Simulation summary

Calculations on gas-phase CH3CH2I activation by RhCl(CO) through oxidative addition to yield Rh(C2H5)ClI(CO) with ωB97X-D3(BJ) yield an entropy change of the reaction at 298 K and 1 bar of -171.9 J/(mol K) and a ΔZPVE from reactants to products of 4.4 kJ mol⁻¹.
With transition-state theory on ωB97M-V//r2SCAN+rVV10, we obtain for the reaction O-H* + MoO2Cl2 → O-MoO2Cl* + HCl at a full inhibitor layer of HCOOH (bound by HCOOH + OH* → CHO2* + H2O; 4.1 per nm²), less one molecule per cell, on non-crystalline SiO2 with 4.1 surface OH groups per square nanometer (1.45 nm² cell, gas at 10 Pa) (remark: not checked against measurements; one patch of a glass that a learned potential made; the slab has a lower form; with estimated vibrations) a kB T² d ln k/dT for the reaction from the adsorbed state at 400 °C of 1.34 eV, a decadic logarithm of the rate coefficient in s⁻¹ for reaction out of the adsorbed state at 400 °C of 3.2, a log10 of the rate constant of the reverse reaction in s⁻¹ at 400 °C of 9.0, an Arrhenius activation energy for desorption of the gaseous product at 400 °C of 0.36 eV, a log10 of the first-order rate constant for desorption of the gaseous product in s⁻¹ at 400 °C of 13.1 and a log10 γ (γ = reaction probability per collision) at 400 °C of -6.9.
Calculations on a free-standing (112) film of 8 cation layers cut from tetragonal (P42/nmc) ZrO2 (indexed on a 3.6 × 3.6 × 5.2 Å cell, at +1.5% biaxial strain, bare) with r2SCAN+rVV10 (remark: not checked against measurements; it may have no barrier to the lower form; only metastable; the k-mesh can miss a band edge) yield an ionization energy averaged over both surfaces of 6.28 eV, a mean electron affinity of the two faces of 2.37 eV and a calculated electronic band gap (counting any surface states) of 3.91 eV.
With rev-vdW-DF2//r2SCAN+rVV10, we obtain for the reaction O-[C4H12NSi]* + HfI4 → O-HfI3* + [C4H12NSi]I at a full inhibitor layer of bis(dimethylamino)dimethylsilane (bound by SiMe2(NMe2)2 + H* → SiC4H12N* + C2H7N; 1.7 per nm²) on amorphous HfO2 with 6.7 OH per nm² (1.19 nm² cell) (remark: not checked against measurements; one patch of a glass that a learned potential made) a ΔEr for forming the adsorbed products from the non-interacting reactants of -0.10 eV and an overall reaction energy, separated reactants to separated products of 0.01 eV.